| Crystal | Symmetry | System | Method | Remark | Result |
|---|---|---|---|---|---|
| the reaction CH3CH(CH3)OH* → CH3CH(CH3)O* + H* on Ru(0001) precovered with 5.9 CH3 per nm² | - | 1.02 nm² cell | harmonic transition-state theory on optB88-vdW//rev-vdW-DF2 | the same calculation in rev-vdW-DF2 missed its lab check on clean surfaces' barriers; may be too fast, as any rise to the separated fragments isn't counted | log10 of the forward rate constant in s⁻¹ (200 °C) 8.5; log10 of the forward rate constant in s⁻¹ (300 °C) 9.2; log10 of the forward rate constant in s⁻¹ (400 °C) 9.7 |
| a 4-atom Sn cluster on α-cristobalite SiO2(101) with 2.4 OSiMe3 and 2.4 OH per nm² | - | lowest form found, unreacted with the surface | PBEsol | the same calculation in r2SCAN+rVV10 missed its lab check; an atom lies within the surface; may include a change of the surface itself; includes the cost of raising sunken adatoms to the surface | energy to detach one atom as an isolated adatom 3.36 eV |
| interstitial N near the interface of amorphous HfO2 on amorphous InGaZn4O7 | - | 0.6 Å into the amorphous HfO2 from interface 2, bonded to 3 O at charge +5, bonded to 1 Hf + 1 In + 1 O + 1 Zn at charge -1 | TASK | one site in one model; a metastable level in HSE06; includes a wider rearrangement of the stack; the defect moves or rebonds away from this site; not converged with the cell's size; the same calculation in HSE06 missed its lab check | transition level above valence band of amorphous InGaZn4O7 (0/-1) 1.52 eV |
| initially clean Ta(110) after adsorption of 9.8 O atoms per nm² | - | periodic surface cell, 0.92 nm² in area | r2SCAN+rVV10 | - | mean Bader charge before the modification (surface Ta bonded to 2 O of the added atoms) -0.12 e; mean Bader charge after the modification (surface Ta bonded to 2 O of the added atoms) 0.77 e; mean length of the intact back bonds to Ta before the modification (surface Ta bonded to 2 O of the added atoms) 2.825 Å; mean length of the intact back bonds to Ta after the modification (surface Ta bonded to 2 O of the added atoms) 2.862 Å |
| molecular N<sub>2</sub> trapped interstitially in an amorphous In/Ga/Zn oxide, In:Ga:Zn = 2:2:1 | - | void-adjacent site where it sits as molecular N<sub>2</sub> in charge state 0, neither N bonded to a metal, E<sub>F</sub> at the CBM, relative to N<sub>2</sub> gas | r2SCAN | a learned potential made the glass; not checked against measurements; without dispersion; one site in one model; includes a lasting rearrangement of the glass | formation energy (charge 0) 0.97 eV |
| bare GaN(10-10) | - | F atom (bonded to N of the surface) of reacted SF6 (split into F3S (on N), F (on N) and 2 × F (on Ga)), coverage 1.01 per nm² | HSE06 ΔSCF on r2SCAN+rVV10 geometries | its lab check passed, but had no case like this; other products may be lower; less sure, as electrons probably drifted into a level that the hole pulls down | core-level F 1s binding energy (from the vacuum level of the adsorbate-free surface, calibrated to one measured line) 690.63 eV |
| diamond-cubic Ge | Fd-3m | Sb on Ge's site next to a vacancy of Ge, at the measured lattice, charge -2, spin 1/2, about Cs symmetry, nucleus: Ge with 4 Ge at 2.45 to 2.46 Å, 4.3 Å from the atom with the most spin, mean of 2 alike | PBEsol on HSE06 geometries | probably depends on the cell's size | net spin on the atom (in its Voronoi cell) 0.015 electrons |
| interstitial H in a non-crystalline In-Ga-Zn mixed oxide (In:Ga:Zn = 5:1:3 by moles of metal) | - | N = 168 atoms, sample 5, E<sub>F</sub> − E<sub>CBM</sub> = 0, with respect to ½H<sub>2</sub> | DD-PBE0 | a learned potential made the glass; not checked against measurements; includes a lasting rearrangement of the glass | formation energy at the most stable site (charge -1, as a hydroxyl beside two trapped electrons) 0.05 eV |
| bare In0.5Ga0.5As(110) | - | O atom (bonded to O, and to Ga of the surface) of intact adsorbed O3, coverage 0.69 per nm² | PBEsol ΔSCF on r2SCAN+rVV10 geometries | its lab check passed, but had no case like this; the alloy is an ordered stand-in; at best metastable, as a reacted form is lower; less sure, as electrons probably drifted into a level that the hole pulls down | core-level O 1s binding energy (from the vacuum level of the adsorbate-free surface, calibrated to one measured line) 535.74 eV |
| V_O–H complex near the o-Hf<sub>0.5</sub>Zr<sub>0.5</sub>O<sub>2</sub>(100)/a-SiO<sub>2</sub> interface | - | distance from interface 1 into the amorphous SiO<sub>2</sub>: 1.9 Å | HISS | one site in one model; the passivant doesn't stay bonded at the defect; the same calculation in HSE06 missed its lab check | transition level above valence band of orthorhombic Hf0.5Zr0.5O2 (+1/-1) 4.81 eV |
| unsaturated bond on a Si atom bonded to three C atoms, close to the interface of SiO<sub>2</sub> on the polar faces of 4H-SiC, model 3 | - | 0.6 Å into the 4H-SiC from interface 1, the Si face, (0001), of 4H-SiC against SiO2, total charge 0, reaction: Si• + H2O → Si-OH + H | HSE06 | one path at one site in one model; the released atom ends up bonded, not free; the top is that of the reactants' approach, before the bond breaks; not checked against measurements | forward barrier 0.15 eV; reverse barrier 2.44 eV |
| h-boron nitride | - | C-C pair (CN–CN), at the measured lattice, charge +1, spin 1/2, about C2v symmetry, nucleus: B with 2 N at 1.42 to 1.44 Å and 1 C at 1.54 Å, 1.54 Å from the atom with the most spin, mean of 2 alike | PBEsol on HSE06 geometries | - | isotropic ¹¹B hyperfine coupling a -8.20 MHz; axial ¹¹B hyperfine coupling b (A∥ = a + 2b) 0.54 MHz; quadrupole coupling eQVzz/h of ¹¹B 3.93 MHz; net spin on the atom (in its Voronoi cell) 0.004 electrons |
| the gas-phase protolysis Si(CH3)2(N(CH3)2)(OH) + H2O → Si(CH3)(N(CH3)2)(OH)2 + CH4 | - | - | transition-state theory with Eckart tunneling on PBE0-D3(BJ)//ωB97X-D3(BJ) | the same calculation in ωB97M-V missed its lab check on rates | log10 of the rate constant in cm³ molecule⁻¹ s⁻¹ (100 °C, high-pressure limit) -38.0; log10 of the rate constant in cm³ molecule⁻¹ s⁻¹ (200 °C, high-pressure limit) -33.2; log10 of the rate constant in cm³ molecule⁻¹ s⁻¹ (300 °C, high-pressure limit) -30.0; log10 of the rate constant in cm³ molecule⁻¹ s⁻¹ (400 °C, high-pressure limit) -27.7 |
| baddeleyite (zirconia) | - | Se-for-O substitution (SeO), O site with 3 Zr ligands, mean bond length 2.09 Å, net spin moment 1 μB when the charge is +3 and 0 μB when it is +2 | DD-r2SCAN | it has rearranged away from the named sites; one charge is never the lowest (negative U); such values missed their lab check | vertical emission energy if radiative (electron capture at charge +3) 3.23 eV; vertical photoionization energy (electron release from charge +2) 5.28 eV |
| low-density a-InGaZnO<sub>4</sub> model with ρ = 4.75 g·cm⁻³ | - | In atom (bonded to 3 O and 1 H; to 4 O without the defect; 1.87 Å from the defect) at an O vacancy with one H 4.3 Å away (charge +1; as H on metal; the missing O was bonded to 2 In and 1 Ga; the metals nearest to the vacant site are Ga at 1.9 Å, In at 2.4 Å, In at 2.9 Å, Zn at 3.3 Å and Zn at 4.0 Å) | r2SCAN | such values missed their lab check, which had only other elements; a learned potential made the glass | quadrupole coupling C_Q of ¹¹⁵In 330 MHz; field-gradient asymmetry η 0.53 |
| CH<sub>3</sub>O* on Rh(111) bearing 2.5 pre-adsorbed N,N′-dimethylacetamidinate (Me-amd) ligands per nm² | - | 1.57 nm² cell, Me-amd: N,N'-dimethylacetamidinate | rev-vdW-DF2 | - | net Bader charge on the adsorbate -0.48 e; work function change on adsorption -0.02 eV; highest harmonic wavenumber of the adsorbate 2923 cm-1 |